Simulation summary

AgLaSi [I4_1md]
functional: optB88-vdW
computed band gap: 0.0 eV

Rb3PSe4 [I-43m], on the lattice of Rb3SbSe4
functional: DFT (LDA)
computed band gap: 1.7 eV

Zn6AuPdIr4 [I4/mmm], +2% uniaxial strain along [001], other dimensions held
functional: DFT-PBEsol
computed band gap: 0.0 eV

molybdenum trifluoride [R-3c]
functional: evGW0@r2SCAN
remark: not the ground state
computed band gap: 5.1 eV

hcp silver [P6_3/mmc], +2% biaxial strain in the (11-20) plane, other dimensions held
functional: HSEsol
computed band gap: 0.0 eV
measured: unstrained Ag (Fm-3m): band gap 0 eV (a metal, no gap)

InLuY2O [P4/mmm]
functional: DFT-r2SCAN
computed band gap: 0.0 eV

Al3BN3Sb [P3m1]
functional: OFR2
computed band gap: 0.0 eV

CuAu-ordered AlGaN2
functional: DFT-HSE06
computed band gap: 4.2 eV

Bi2AsSe [C2/m]
functional: DFT-HSE06
computed band gap: 0.0 eV

CdCu2GeTe2Se2 [Fmm2]
functional: DFT-r2SCAN
remark: doubtful: the gap is so narrow that the bands may be crossed or inverted
computed band gap: 0.0 eV

SnPb5Se6 [P-31m]
functional: DFT (LDA)
computed band gap: 0.0 eV

ZrBaLi2O4 [I-42m]
functional: DD-RSH-CAM
computed band gap: 7.2 eV

Pt5IrNb2 [I4/mmm], -1% uniaxial strain along [100]
functional: DFT-PBEsol
computed band gap: 0.0 eV

Ti2SSeTe2 [P3m1], on the lattice of Hf2SSeTe2
functional: DFT (LDA)
computed band gap: 0.0 eV

NbCo3Al2 [P4/mmm], at 5 GPa
functional: HSEsol
computed band gap: 0.0 eV

Pt2InSn [P4/mmm], on the lattice of Rh2InSn
functional: DFT-HSE06
computed band gap: 0.0 eV

Cu10PtCo [C2/m], at 1.5 GPa
functional: PBEsol+DMFT
computed band gap: 0.0 eV

Bi2ZnCaBa [Cmc2_1]
functional: HISS
computed band gap: 0.6 eV

InGa2AlP4 [Pmm2]
functional: DFT-HSE06
computed band gap: 2.2 eV

ZnHf2N [P6_3/mmc], at 1.5 GPa
functional: DFT-HSE06
computed band gap: 0.0 eV

tetragonal YLiO2
functional: mBEEF
computed band gap: 5.1 eV

Ga3As2Sb [P31m]
functional: DFT-PBEsol
computed band gap: 0.0 eV

yttrium nitride [P6_3/mmc]
functional: DFT-HSE06
computed band gap: 1.7 eV
measured: YN (Fm-3m): band gap 1.5 eV

MgSrS2O8 [R-3], +1.5% biaxial strain in the (0001) plane
functional: DFT-HSE06
computed band gap: 8.0 eV